the aqueous cleavage of the Si-Si bond of Si(OH)3-SiH2F (a cluster model of silicon) by OH⁻, 3 further explicit waters, etchant at 1 mol/L, associative path; ωB97M-V/SMD//B3LYP-D4 (remark: this method missed its lab check); gas-phase ΔEel part of the activation Gibbs energy at 25 °C 18.9 kJ mol⁻¹; continuum solvation contribution to ΔG‡ at 25 °C 19.0 kJ mol⁻¹; vibrational zero-point term in the activation Gibbs energy at T = 25 °C -0.8 kJ mol⁻¹; thermal enthalpy contribution to the Gibbs free energy of activation at 25 °C -4.2 kJ mol⁻¹; −TΔ‡S (25 °C) 12.0 kJ mol⁻¹
HCl attack on an InCl2(H2O)-OIn(OH)2(H2O) cluster representing In2O3 with In–O bond rupture in aqueous medium, via initial addition of the incoming ligand to the metal, 1 M etchant as a preformed complex, 3 added explicit waters; ωB97M-V/SMD//B3LYP-D4 (remark: this method missed its lab check; the metal has fewer neighbors than in many solids, so may react far more easily than its film; the metal may hold too few waters; ωB97M-V's barriers on metals are below measured ones; forms with a further bridge, which can be much lower, were left out); gas-phase ΔEel part of the activation Gibbs energy at 25 °C -40.6 kJ mol⁻¹; continuum solvation contribution to ΔG‡ at 25 °C 88.3 kJ mol⁻¹; vibrational zero-point term in the activation Gibbs energy at T = 25 °C -4.5 kJ mol⁻¹; thermal enthalpy contribution to the Gibbs free energy of activation at 25 °C -0.5 kJ mol⁻¹; −TΔ‡S (25 °C) -0.4 kJ mol⁻¹
NH3-assisted aqueous H2O2 oxidation of Si-H in the Si(OSiH3)2(SiH3)-H model cluster of native silicon oxide, multi-step oxidation pathway, 3 extra explicit waters, 1 mol L⁻¹ pre-associated etchant; ωB97M-V/SMD//B3LYP-D4 (remark: this method missed its lab check; probably too high, as this functional overestimates saddles with a long O-O bond); gas-phase ΔEel part of the activation Gibbs energy at 25 °C 34.1 kJ mol⁻¹; continuum solvation contribution to ΔG‡ at 25 °C -22.5 kJ mol⁻¹; vibrational zero-point term in the activation Gibbs energy at T = 25 °C 8.4 kJ mol⁻¹; thermal enthalpy contribution to the Gibbs free energy of activation at 25 °C -3.1 kJ mol⁻¹; −TΔ‡S (25 °C) 65.9 kJ mol⁻¹
oxidation of the Si-H bond of SiH2(SiH3)-H by H2O2 in HF-containing aqueous solution, SiH2(SiH3)-H modelling Si, multi-step oxidation pathway, 3 extra explicit waters, 1 mol L⁻¹ pre-associated etchant; ωB97M-V/SMD//B3LYP-D4 (remark: this method missed its lab check); gas-phase ΔEel part of the activation Gibbs energy at 25 °C 190.5 kJ mol⁻¹; continuum solvation contribution to ΔG‡ at 25 °C -83.6 kJ mol⁻¹; vibrational zero-point term in the activation Gibbs energy at T = 25 °C -7.2 kJ mol⁻¹; thermal enthalpy contribution to the Gibbs free energy of activation at 25 °C 4.2 kJ mol⁻¹; −TΔ‡S (25 °C) 36.7 kJ mol⁻¹
Ge(GeH3)(SiH3)2-H + H2O2 reaction (aqueous Ge-H oxidation, cluster model of SiGe), microsolvated by 3 additional waters, 1 mol/L etchant, concerted oxidation; ωB97M-V/SMD//B3LYP-D4 (remark: this method missed its lab check; B3LYP-D4 and ωB97M-V disagree, so the saddle may be misplaced; probably too high, as this functional overestimates saddles with a long O-O bond; ωB97M-V's barriers for Ge and SiGe are far above those from measured etch rates); gas-phase ΔEel part of the activation Gibbs energy at 25 °C 78.8 kJ mol⁻¹; continuum solvation contribution to ΔG‡ at 25 °C 35.3 kJ mol⁻¹; vibrational zero-point term in the activation Gibbs energy at T = 25 °C -5.8 kJ mol⁻¹; thermal enthalpy contribution to the Gibbs free energy of activation at 25 °C 1.4 kJ mol⁻¹; −TΔ‡S (25 °C) 50.0 kJ mol⁻¹
F⁻-induced Mo–O bond scission in the MoO3 model cluster MoO2(OH)-OMoO2OH in water, +1 explicit H₂O, etchant 1 mol/L, metal coordinates the incoming group first; ωB97M-V/SMD//B3LYP-D4 (remark: this method missed its lab check; the metal has fewer neighbors than in many solids, so may react far more easily than its film; the metal may hold too few waters; with so few waters the barrier may be far off; ωB97M-V's barriers on metals are below measured ones; forms with a further bridge, which can be much lower, were left out); gas-phase ΔEel part of the activation Gibbs energy at 25 °C 48.9 kJ mol⁻¹; continuum solvation contribution to ΔG‡ at 25 °C 7.3 kJ mol⁻¹; vibrational zero-point term in the activation Gibbs energy at T = 25 °C -16.1 kJ mol⁻¹; thermal enthalpy contribution to the Gibbs free energy of activation at 25 °C -2.1 kJ mol⁻¹; −TΔ‡S (25 °C) 1.9 kJ mol⁻¹
Si–Si bond-breaking reaction of HF2⁻ with SiH3-SiH3, a cluster model for silicon, in water, 1 M etchant, no further explicit water, associative path; ωB97M-V/SMD//B3LYP-D4 (remark: this method missed its lab check; B3LYP-D4 and ωB97M-V disagree, so the saddle may be misplaced; with so few waters the barrier may be far off); gas-phase ΔEel part of the activation Gibbs energy at 25 °C -64.3 kJ mol⁻¹; continuum solvation contribution to ΔG‡ at 25 °C 100.2 kJ mol⁻¹; vibrational zero-point term in the activation Gibbs energy at T = 25 °C 4.0 kJ mol⁻¹; thermal enthalpy contribution to the Gibbs free energy of activation at 25 °C 3.2 kJ mol⁻¹; −TΔ‡S (25 °C) 27.8 kJ mol⁻¹
cleavage of the Si–Si bond in the Si cluster model SiH(SiH3)2-SiH3 by aqueous F⁻, cluster-continuum, 1 added explicit waters, etchant at 1 M, addition–elimination via an adduct; ωB97M-V/SMD//B3LYP-D4 (remark: this method missed its lab check; with so few waters the barrier may be far off); gas-phase ΔEel part of the activation Gibbs energy at 25 °C -92.8 kJ mol⁻¹; continuum solvation contribution to ΔG‡ at 25 °C 122.6 kJ mol⁻¹; vibrational zero-point term in the activation Gibbs energy at T = 25 °C 1.0 kJ mol⁻¹; thermal enthalpy contribution to the Gibbs free energy of activation at 25 °C 1.9 kJ mol⁻¹; −TΔ‡S (25 °C) 38.6 kJ mol⁻¹
HO2⁻-mediated oxidation of the Si-Si bond of Si(OH)3-Si(SiH3)(GeH3)2 (cluster model for SiGe) in water, 3 extra explicit H2O, [etchant] = 1 M, multistep oxidation pathway; ωB97M-V/SMD//B3LYP-D4 (remark: this method missed its lab check); gas-phase ΔEel part of the activation Gibbs energy at 25 °C 27.6 kJ mol⁻¹; continuum solvation contribution to ΔG‡ at 25 °C 14.2 kJ mol⁻¹; vibrational zero-point term in the activation Gibbs energy at T = 25 °C -6.4 kJ mol⁻¹; thermal enthalpy contribution to the Gibbs free energy of activation at 25 °C 0.5 kJ mol⁻¹; −TΔ‡S (25 °C) -0.9 kJ mol⁻¹
cleavage of the Si–H bond in SiH(OH)2-H by aqueous HF, plus 3 explicit H2O, etchant conc. 1 M, proceeding associatively; ωB97M-V/SMD//B3LYP-D4 (remark: this method missed its lab check); gas-phase ΔEel part of the activation Gibbs energy at 25 °C 37.8 kJ mol⁻¹; continuum solvation contribution to ΔG‡ at 25 °C -23.2 kJ mol⁻¹; vibrational zero-point term in the activation Gibbs energy at T = 25 °C 4.3 kJ mol⁻¹; thermal enthalpy contribution to the Gibbs free energy of activation at 25 °C -2.0 kJ mol⁻¹; −TΔ‡S (25 °C) 50.2 kJ mol⁻¹
Si(OH)3–OSi(OSiH3)3 + H3O⁺(aq) (Si–O acid hydrolysis, SiO2 cluster model), plus 3 explicit H2O, etchant conc. 1 M, proceeding associatively; ωB97M-V/SMD//B3LYP-D4 (remark: this method missed its lab check; probably too high, as the hydronium must stay beside the bond); gas-phase ΔEel part of the activation Gibbs energy at 25 °C -11.2 kJ mol⁻¹; continuum solvation contribution to ΔG‡ at 25 °C 25.5 kJ mol⁻¹; vibrational zero-point term in the activation Gibbs energy at T = 25 °C 8.3 kJ mol⁻¹; thermal enthalpy contribution to the Gibbs free energy of activation at 25 °C -5.8 kJ mol⁻¹; −TΔ‡S (25 °C) 69.4 kJ mol⁻¹
reaction Si(SiH3)(OH)2-SiH3 + HF2⁻ (Si-Si cleavage, aqueous, Si cluster model), cluster-continuum, 1 added explicit waters, etchant at 1 M, addition–elimination via an adduct; ωB97M-V/SMD//B3LYP-D4 (remark: this method missed its lab check; with so few waters the barrier may be far off); gas-phase ΔEel part of the activation Gibbs energy at 25 °C -102.0 kJ mol⁻¹; continuum solvation contribution to ΔG‡ at 25 °C 94.5 kJ mol⁻¹; vibrational zero-point term in the activation Gibbs energy at T = 25 °C 8.6 kJ mol⁻¹; thermal enthalpy contribution to the Gibbs free energy of activation at 25 °C -0.8 kJ mol⁻¹; −TΔ‡S (25 °C) 51.3 kJ mol⁻¹
splitting of the SiH2-Si bond by HF at a (100)-type edge atom of a water-solvated ten-atom silicon cage with dangling bonds saturated by hydrogen, plus 3 explicit H2O, etchant conc. 1 M, proceeding associatively; ωB97M-V/SMD//B3LYP-D4 (remark: this method missed its lab check; rough, as its top isn't a saddle); gas-phase ΔEel part of the activation Gibbs energy at 25 °C 103.0 kJ mol⁻¹; continuum solvation contribution to ΔG‡ at 25 °C -66.0 kJ mol⁻¹; vibrational zero-point term in the activation Gibbs energy at T = 25 °C 6.0 kJ mol⁻¹; thermal enthalpy contribution to the Gibbs free energy of activation at 25 °C 1.7 kJ mol⁻¹; −TΔ‡S (25 °C) 49.3 kJ mol⁻¹
aqueous oxidation of the Si-Si bond of SiH(OH)-SiH2 in the ring SiH(OH)(SiH2)5 (a cluster model of amorphous silicon) by peracetic acid, 3 extra explicit H2O, [etchant] = 1 M, multistep oxidation pathway; ωB97M-V/SMD//B3LYP-D4 (remark: this method missed its lab check); gas-phase ΔEel part of the activation Gibbs energy at 25 °C 45.9 kJ mol⁻¹; continuum solvation contribution to ΔG‡ at 25 °C -31.3 kJ mol⁻¹; vibrational zero-point term in the activation Gibbs energy at T = 25 °C 3.9 kJ mol⁻¹; thermal enthalpy contribution to the Gibbs free energy of activation at 25 °C -1.7 kJ mol⁻¹; −TΔ‡S (25 °C) 60.7 kJ mol⁻¹
Si–N bond scission by NH4⁺/HF2⁻ in water for the Si(NH2)(OH)2-NH2 cluster model of silicon nitride, with 3 extra water molecules treated explicitly, 1 mol L⁻¹ preassembled etchant, via an associative pathway; ωB97M-V/SMD//B3LYP-D4 (remark: this method missed its lab check; ωB97M-V's Si-N barriers are far below those from measured etch rates); gas-phase ΔEel part of the activation Gibbs energy at 25 °C -39.9 kJ mol⁻¹; continuum solvation contribution to ΔG‡ at 25 °C -13.8 kJ mol⁻¹; vibrational zero-point term in the activation Gibbs energy at T = 25 °C 23.2 kJ mol⁻¹; thermal enthalpy contribution to the Gibbs free energy of activation at 25 °C -5.4 kJ mol⁻¹; −TΔ‡S (25 °C) 60.5 kJ mol⁻¹
the aqueous cleavage of the Al-O bond of AlCl2(H2O)-OAl(OH)2(H2O) (a cluster model of Al2O3) by HCl, 3 further explicit waters, etchant at 1 mol/L, its parts already together, a path on which the metal first binds the new group; ωB97M-V/SMD//B3LYP-D4 (remark: this method missed its lab check; the metal has fewer neighbors than in many solids, so may react far more easily than its film; the metal may hold too few waters; ωB97M-V's barriers on metals are below measured ones; forms with a further bridge, which can be much lower, were left out); gas-phase ΔEel part of the activation Gibbs energy at 25 °C 74.2 kJ mol⁻¹; continuum solvation contribution to ΔG‡ at 25 °C -11.7 kJ mol⁻¹; vibrational zero-point term in the activation Gibbs energy at T = 25 °C -1.8 kJ mol⁻¹; thermal enthalpy contribution to the Gibbs free energy of activation at 25 °C 0.1 kJ mol⁻¹; −TΔ‡S (25 °C) 0.2 kJ mol⁻¹
the aqueous oxidation of the Si-Ge bond of SiH2(GeH3)-GeH3 (a cluster model of SiGe) by H2O2, no further explicit waters, etchant at 1 mol/L, one-step oxidation; ωB97M-V/SMD//B3LYP-D4 (remark: this method missed its lab check; ωB97M-V's barriers for Ge and SiGe are far above those from measured etch rates); gas-phase ΔEel part of the activation Gibbs energy at 25 °C 167.7 kJ mol⁻¹; continuum solvation contribution to ΔG‡ at 25 °C -49.8 kJ mol⁻¹; vibrational zero-point term in the activation Gibbs energy at T = 25 °C 5.3 kJ mol⁻¹; thermal enthalpy contribution to the Gibbs free energy of activation at 25 °C -0.4 kJ mol⁻¹; −TΔ‡S (25 °C) 40.8 kJ mol⁻¹
the aqueous cleavage of the Si-Si bond of SiH2(SiH3)-SiH3 (a cluster model of silicon) by OH⁻, 6 further explicit waters, etchant at 1 mol/L, associative path; ωB97M-V/SMD//B3LYP-D4 (remark: this method missed its lab check); gas-phase ΔEel part of the activation Gibbs energy at 25 °C -53.4 kJ mol⁻¹; continuum solvation contribution to ΔG‡ at 25 °C 49.1 kJ mol⁻¹; vibrational zero-point term in the activation Gibbs energy at T = 25 °C 10.6 kJ mol⁻¹; thermal enthalpy contribution to the Gibbs free energy of activation at 25 °C 1.5 kJ mol⁻¹; −TΔ‡S (25 °C) 47.6 kJ mol⁻¹
HF attack on a Si(OH)2F-OSiH3 cluster representing SiO2 with Si–O bond rupture in aqueous medium, cluster-continuum, 1 added explicit waters, etchant at 1 M, addition–elimination via an adduct; ωB97M-V/SMD//B3LYP-D4 (remark: this method missed its lab check); gas-phase ΔEel part of the activation Gibbs energy at 25 °C 17.2 kJ mol⁻¹; continuum solvation contribution to ΔG‡ at 25 °C -18.8 kJ mol⁻¹; vibrational zero-point term in the activation Gibbs energy at T = 25 °C 10.1 kJ mol⁻¹; thermal enthalpy contribution to the Gibbs free energy of activation at 25 °C -4.8 kJ mol⁻¹; −TΔ‡S (25 °C) 53.7 kJ mol⁻¹
H3O⁺-assisted aqueous reaction of HF with the low-k SiOCH model cluster Si(CH3)2(OH)-OSi(OH)3 that breaks the Si–O bond, 3 extra explicit H2O, [preassociated etchant] = 1 M, direct route, no adduct; ωB97M-V/SMD//B3LYP-D4 (remark: this method missed its lab check); gas-phase ΔEel part of the activation Gibbs energy at 25 °C 21.3 kJ mol⁻¹; continuum solvation contribution to ΔG‡ at 25 °C -12.5 kJ mol⁻¹; thermal enthalpy contribution to the Gibbs free energy of activation at 25 °C 0.2 kJ mol⁻¹
the aqueous oxidation of the Ga-Sb bond of Ga(OH)2(H2O)-SbH2 (a cluster model of GaSb) by H2O2, 3 further explicit waters, etchant at 1 mol/L, multistep oxidation; ωB97M-V/SMD//B3LYP-D4 (remark: this method missed its lab check; B3LYP-D4 and ωB97M-V disagree, so the saddle may be misplaced; probably too high, as this functional overestimates saddles with a long O-O bond; the metal has fewer neighbors than in many solids, so may react far more easily than its film; the metal may hold too few waters; ωB97M-V's barriers on metals are below measured ones); gas-phase ΔEel part of the activation Gibbs energy at 25 °C -55.6 kJ mol⁻¹; continuum solvation contribution to ΔG‡ at 25 °C 100.5 kJ mol⁻¹
the aqueous cleavage of the Si-N bond of Si(OH)3-NH2 (a cluster model of silicon nitride) by HF, no further explicit waters, etchant at 1 mol/L, associative path; ωB97M-V/SMD//B3LYP-D4 (remark: this method missed its lab check; ωB97M-V's Si-N barriers are far below those from measured etch rates); gas-phase ΔEel part of the activation Gibbs energy at 25 °C 37.1 kJ mol⁻¹; continuum solvation contribution to ΔG‡ at 25 °C 2.0 kJ mol⁻¹; vibrational zero-point term in the activation Gibbs energy at T = 25 °C -13.7 kJ mol⁻¹; thermal enthalpy contribution to the Gibbs free energy of activation at 25 °C 3.9 kJ mol⁻¹; −TΔ‡S (25 °C) -9.4 kJ mol⁻¹
reaction Si(SiH3)2F-SiH3 + NH2O⁻ (Si-Si cleavage, aqueous, Si cluster model), plus 3 explicit H2O, etchant conc. 1 M, proceeding associatively; ωB97M-V/SMD//B3LYP-D4 (remark: this method missed its lab check; rough, as its top isn't a saddle); gas-phase ΔEel part of the activation Gibbs energy at 25 °C 95.2 kJ mol⁻¹; continuum solvation contribution to ΔG‡ at 25 °C -25.0 kJ mol⁻¹; vibrational zero-point term in the activation Gibbs energy at T = 25 °C -3.4 kJ mol⁻¹; thermal enthalpy contribution to the Gibbs free energy of activation at 25 °C -5.0 kJ mol⁻¹; −TΔ‡S (25 °C) 10.3 kJ mol⁻¹
the aqueous cleavage of the Si-P bond of SiH2(OH)-PH2 (a cluster model of phosphorus-doped silicon) by HF2⁻ with NH4⁺, 3 further explicit waters, etchant at 1 mol/L, its parts already together, associative path; ωB97M-V/SMD//B3LYP-D4 (remark: this method missed its lab check); gas-phase ΔEel part of the activation Gibbs energy at 25 °C 17.2 kJ mol⁻¹; continuum solvation contribution to ΔG‡ at 25 °C -12.8 kJ mol⁻¹; vibrational zero-point term in the activation Gibbs energy at T = 25 °C 3.6 kJ mol⁻¹; thermal enthalpy contribution to the Gibbs free energy of activation at 25 °C -1.5 kJ mol⁻¹; −TΔ‡S (25 °C) 52.1 kJ mol⁻¹